Calculated properties

We ran r2SCAN on Al3Ga3S6TeSe2 (Cm) (+3% biaxial strain in the (001) plane) and found that its mean electron mass is 0.29 electron masses.